AlGaCl6 (space group C2), sheet, 1 layer by PBE+D4 (remark: doubtful) => harmonic average of the effective mass of holes over crystal directions 2.117 m0